[r2SCAN on HSE06 geometries] θ-aluminum oxide, F_O-F_O complex, charge -1, spin 1/2, on the O site with 3 Al at a mean 1.83 Å and the O site with 3 Al at a mean 1.79 Å, about C1 symmetry, nucleus: O with 4 Al at 1.79 to 2.04 Å, 3.08 Å from the atom with the most spin (remark: in a test radical the isotropic part was over 25% off the all-electron value): ¹⁷O A_iso = -58.5 MHz, anisotropic part b of the ¹⁷O hyperfine interaction (A∥ = a_iso + 2b) = -5.54 MHz
[r2SCAN on HSE06 geometries] HfSiO4 [I41/amd], Mn on Hf's site, charge -1, spin 2, about C2v symmetry, nucleus: O with 1 Si at 1.60 Å and 1 Hf at 2.01 Å, 2.58 Å from the atom with the most spin, mean of 2 alike (remark: in a test radical the isotropic part was over 25% off the all-electron value): ¹⁷O A_iso = -4.09 MHz, anisotropic part b of the ¹⁷O hyperfine interaction (A∥ = a_iso + 2b) = -1.49 MHz
[HSE06 hybrid DFT] hexagonal La2O3 [P-3m1], Fe on La's site, charge +2, spin 7/2, about Cs symmetry, nucleus: O with 5 La at 2.64 to 2.78 Å and 3 O at 2.66 to 3.02 Å, 3.28 Å from the atom with the most spin, mean of 2 alike: ¹⁷O A_iso = -6.57 MHz, anisotropic part b of the ¹⁷O hyperfine interaction (A∥ = a_iso + 2b) = -17.3 MHz, ¹⁷O quadrupolar coupling constant C_Q = -14.5 MHz, electric field gradient asymmetry parameter = 0.02, net spin within the atom's Voronoi cell = 0.822 electrons, spin-up minus spin-down s occupation in the atom's PAW sphere = 0.012 electrons
[PBEsol on HSE06 geometries] m-hafnia, Ca_Hf-Nb_Hf complex, charge -2, spin 1/2, about C1 symmetry, nucleus: O with 3 Hf at 2.08 to 2.28 Å and 1 Nb at 2.27 Å, 2.27 Å from the atom with the most spin: ¹⁷O A_iso = 0.36 MHz, anisotropic part b of the ¹⁷O hyperfine interaction (A∥ = a_iso + 2b) = -3.32 MHz, net spin within the atom's Voronoi cell = 0.034 electrons
[PBEsol on HSE06 geometries] cubic yttria [Ia-3], Si_Y defect, charge +2, spin 1/2, on the Y site with 6 O at a mean 2.28 Å, about C1 symmetry, nucleus: O with 3 Y at 2.23 to 2.34 Å, with the most spin: ¹⁷O A_iso = -21.9 MHz, anisotropic part b of the ¹⁷O hyperfine interaction (A∥ = a_iso + 2b) = -86.5 MHz, ¹⁷O quadrupolar coupling constant C_Q = -9.60 MHz, net spin within the atom's Voronoi cell = 0.590 electrons
[DD-PBE0 on HSE06 geometries] ordered Hf0.5Zr0.5O2 [Pc], W_Hf defect, polar orthorhombic phase, Hf and Zr in alternate (001) planes, charge -2, spin 1, about C1 symmetry, nucleus: O with 2 Zr at 2.12 to 2.24 Å, 1 W at 2.18 Å and 1 Hf at 2.24 Å, 2.18 Å from the atom with the most spin (remark: this charge is never the stable one): ¹⁷O A_iso = -4.17 MHz, anisotropic part b of the ¹⁷O hyperfine interaction (A∥ = a_iso + 2b) = 2.28 MHz, net spin within the atom's Voronoi cell = 0.077 electrons
[HSE06 hybrid DFT] α-quartz silicon dioxide [P3221], As_Si-Ga_Si complex, charge -1, spin 1/2, about C1 symmetry, nucleus: O with 1 As at 1.69 Å and 1 Ga at 1.82 Å, 1.69 Å from the atom with the most spin (remark: this charge is never the stable one): ¹⁷O A_iso = -37.3 MHz, anisotropic part b of the ¹⁷O hyperfine interaction (A∥ = a_iso + 2b) = -6.60 MHz, ¹⁷O quadrupolar coupling constant C_Q = -8.44 MHz, electric field gradient asymmetry parameter = 0.49, net spin within the atom's Voronoi cell = 0.033 electrons, spin-up minus spin-down s occupation in the atom's PAW sphere = 0.004 electrons
[PBEsol on HSE06 geometries] β-gallium(III) oxide [C2/m], Ca_Ga-Li_Ga complex, charge -2, spin 1/2, on the Ga site with 4 O at a mean 1.84 Å and the Ga site with 6 O at a mean 2.00 Å, about C1 symmetry, nucleus: O with 2 Ga at 1.78 to 1.84 Å and 1 Li at 1.84 Å, 2.66 Å from the atom with the most spin: ¹⁷O A_iso = -12.5 MHz, anisotropic part b of the ¹⁷O hyperfine interaction (A∥ = a_iso + 2b) = -24.1 MHz, ¹⁷O quadrupolar coupling constant C_Q = -4.58 MHz, net spin within the atom's Voronoi cell = 0.155 electrons
[HSE06 hybrid DFT] rutile GeO2 [P42/mnm], Hg on Ge's site, charge +1, spin 1/2, about D2h symmetry, nucleus: O with 2 Ge at 1.87 to 1.94 Å and 1 Hg at 2.00 Å, 2.0 Å from the atom with the most spin, mean of 4 alike: ¹⁷O A_iso = -11.7 MHz, anisotropic part b of the ¹⁷O hyperfine interaction (A∥ = a_iso + 2b) = -8.59 MHz, ¹⁷O quadrupolar coupling constant C_Q = 11.5 MHz, electric field gradient asymmetry parameter = 0.76, net spin within the atom's Voronoi cell = 0.046 electrons, spin-up minus spin-down s occupation in the atom's PAW sphere = 0.002 electrons
[DD-PBE0 on HSE06 geometries] monoclinic zirconium dioxide [P21/c], Co_Zr defect, charge -2, spin 3/2, about C1 symmetry, nucleus: O with 3 Zr at 2.10 to 2.22 Å and 1 Co at 2.25 Å, 2.25 Å from the atom with the most spin: ¹⁷O A_iso = -8.92 MHz, anisotropic part b of the ¹⁷O hyperfine interaction (A∥ = a_iso + 2b) = -2.39 MHz, ¹⁷O quadrupolar coupling constant C_Q = -0.43 MHz, net spin within the atom's Voronoi cell = 0.031 electrons
[HSE06 hybrid DFT] rock-salt magnesia, N_O-N_O complex, charge +2, spin 1, about D2h symmetry, nucleus: O with 6 Mg at 2.09 to 2.17 Å, 2.72 Å from the atom with the most spin, mean of 4 alike: ¹⁷O A_iso = 1.65 MHz, anisotropic part b of the ¹⁷O hyperfine interaction (A∥ = a_iso + 2b) = -1.41 MHz, ¹⁷O quadrupolar coupling constant C_Q = 1.20 MHz, electric field gradient asymmetry parameter = 0.79, net spin within the atom's Voronoi cell = 0.015 electrons, net p-electron spin within the atom's projector augmented-wave sphere = 0.011 electrons
[PBEsol on HSE06 geometries] rutile SnO2 [P42/mnm], In on Sn's site next to interstitial H, charge +1, spin 1/2, about C1 symmetry, nucleus: O with 2 Sn at 2.17 to 2.18 Å and 1 In at 2.30 Å, with the most spin: ¹⁷O A_iso = -16.5 MHz, anisotropic part b of the ¹⁷O hyperfine interaction (A∥ = a_iso + 2b) = -62.4 MHz, ¹⁷O quadrupolar coupling constant C_Q = -2.69 MHz, net spin within the atom's Voronoi cell = 0.440 electrons
[r2SCAN on HSE06 geometries] B4 zinc(II) oxide, Cu_Zn-S_O complex, charge +2, spin 1/2, about C1 symmetry, nucleus: O with 4 Zn at 1.97 to 2.00 Å, 2.87 Å from the atom with the most spin (remark: in a test radical the isotropic part was over 25% off the all-electron value): ¹⁷O A_iso = -2.72 MHz, anisotropic part b of the ¹⁷O hyperfine interaction (A∥ = a_iso + 2b) = -1.46 MHz
[PBEsol on HSE06 geometries] disilicon dinitride oxide [Cmc21], Al_Si-O_N complex, charge -1, spin 1/2, about C1 symmetry, nucleus: O with 2 Si at 1.62 to 1.63 Å, 1.62 Å from the atom with the most spin (remark: this charge is never the stable one): ¹⁷O A_iso = -36.6 MHz, anisotropic part b of the ¹⁷O hyperfine interaction (A∥ = a_iso + 2b) = -13.9 MHz, ¹⁷O quadrupolar coupling constant C_Q = -4.27 MHz, net spin within the atom's Voronoi cell = 0.090 electrons
[HSE06 hybrid DFT] rutile TiO2 [P42/mnm], Al on Ti's site next to F on O's site, charge -1, spin 1/2, about C1 symmetry, nucleus: O with 1 Al at 1.88 Å and 2 Ti at 1.89 to 1.98 Å, 1.98 Å from the atom with the most spin: ¹⁷O A_iso = 2.89 MHz, anisotropic part b of the ¹⁷O hyperfine interaction (A∥ = a_iso + 2b) = 0.45 MHz, ¹⁷O quadrupolar coupling constant C_Q = 2.07 MHz, electric field gradient asymmetry parameter = 0.34, net spin within the atom's Voronoi cell = -0.005 electrons, net p-electron spin within the atom's projector augmented-wave sphere = -0.009 electrons
[r2SCAN on HSE06 geometries] bixbyite indium(III) oxide, N_O-V_In complex, charge +1, spin 1/2, on the In site with 6 O at a mean 2.19 Å, about C1 symmetry, nucleus: O with 1 N at 1.36 Å and 2 In at 2.30 to 2.33 Å, 1.36 Å from the atom with the most spin, mean of 2 alike (remark: this charge is never the stable one; in a test radical the isotropic part was over 25% off the all-electron value): ¹⁷O A_iso = -23.4 MHz, anisotropic part b of the ¹⁷O hyperfine interaction (A∥ = a_iso + 2b) = -21.2 MHz